Calculated properties

| Compound | Symmetry | Case | Method | Result |
|---|---|---|---|---|
| CoNi7 | P-6m2 | (10-11) surface, ending in 2 Ni over 2 Ni and CoNi and, on the other side, ending in 2 Ni over CoNi | r2SCAN meta-GGA | average surface formation energy 2.45 J m⁻²; mean direction-averaged surface stress (tensile positive) 1.9 N/m |
| (001) Ba2IrCuAl4 surface | #38 | half a plane of Ba termination above Ba, 2 Al and Ir and, on the other side, half a plane of Ba termination above 2 Al and Cu | r2SCAN meta-GGA | average surface formation energy 0.72 J m⁻²; mean direction-averaged surface stress (tensile positive) 0.4 N/m |
| (011) MnIr3Al4 surface | #47 | MnAl termination above IrAl and, on the other side, IrAl termination above IrAl and IrAl | r2SCAN meta-GGA | average surface formation energy 2.09 J m⁻²; mean direction-averaged surface stress (tensile positive) 2.0 N/m |
| (100) Pd5SnSi surface | #123 | Pd3Si termination above Pd2Sn and, on the other side, Pd2Sn termination above Pd3Si | r2SCAN meta-GGA | average surface formation energy 1.55 J m⁻²; mean direction-averaged surface stress (tensile positive) 1.6 N/m |
| (001) ordered Mg0.5Cd0.5GeAs2 surface | #82 | half a plane of CdGe termination above 2 As | r2SCAN+rVV10 | average surface formation energy 0.95 J m⁻²; occupied surface-state energy relative to the VBM 0.13 eV; empty surface state depth below E_C 0.27 eV; mean direction-averaged surface stress (tensile positive) 0.7 N/m |
| (100) cubic Laves phase TmIr2 surface | - | Tm termination above 2 Ir and, on the other side, 2 Ir termination above Tm | r2SCAN meta-GGA | average surface formation energy 2.29 J m⁻²; mean direction-averaged surface stress (tensile positive) 2.5 N/m |
| (01-120) ordered Hg0.2Cd0.8Se surface | #160 | HgCd4Se5 termination above HgCd4Se5 | r2SCAN+rVV10 | average surface formation energy 0.44 J m⁻²; mean direction-averaged surface stress (tensile positive) 0.3 N/m |
| (111) BaPtSi surface | #198 | half a plane of Ba termination above Pt and, on the other side, half a plane of Ba termination above Si | r2SCAN meta-GGA | average surface formation energy 1.07 J m⁻²; mean direction-averaged surface stress (tensile positive) 0.2 N/m |
| (101) LaMnNiGe2 surface | #119 | half a plane of La termination above Mn and, on the other side, half a plane of La termination above Ni | r2SCAN meta-GGA | average surface formation energy 1.45 J m⁻²; mean direction-averaged surface stress (tensile positive) 0.7 N/m |
| NdFe4Sb12 | Im-3 | (100) surface, ending in 4 Sb over 4 Fe and, on the other side, ending in NdSb4 over 4 Sb | r2SCAN meta-GGA | average surface formation energy 0.73 J m⁻²; mean direction-averaged surface stress (tensile positive) 0.1 N/m |
| (11-21) TmAuIn surface | #189 | AuIn termination above Tm and, on the other side, 2 Au termination above 2 Tm | r2SCAN meta-GGA | average surface formation energy 1.12 J m⁻²; mean direction-averaged surface stress (tensile positive) 1.4 N/m |
| (011) CrWN2 surface | #38 | 2 N termination above W and, on the other side, Cr termination above W | r2SCAN meta-GGA | average surface formation energy 2.93 J m⁻²; mean direction-averaged surface stress (tensile positive) 7.4 N/m |
| (100) NdMnB4 surface | #55 | B (out of NdMnB) termination above B, NdMn (out of NdMnB) and B | r2SCAN meta-GGA | average surface formation energy 2.52 J m⁻²; mean direction-averaged surface stress (tensile positive) 1.3 N/m |
| (001) Ba12RhPd5 surface | #12 | 3 Ba termination above RhPd2 and, on the other side, 3 Ba termination above 3 Pd | r2SCAN+rVV10 | average surface formation energy 0.28 J m⁻²; energy per unit area to cleave the crystal 34.8 meV/Å^2; mean direction-averaged surface stress (tensile positive) -0.1 N/m |
| (110) ZnGaON surface | #29 | GaN termination above GaN and, on the other side, ZnO termination above GaN | r2SCAN meta-GGA | average surface formation energy 1.60 J m⁻²; occupied surface-state energy relative to the VBM 0.14 eV; mean direction-averaged surface stress (tensile positive) -0.6 N/m |
| (11-21) YNiIn surface | #189 | 2 Ni termination above 2 Y and, on the other side, NiIn termination above Y | r2SCAN meta-GGA | average surface formation energy 1.20 J m⁻²; mean direction-averaged surface stress (tensile positive) 1.0 N/m |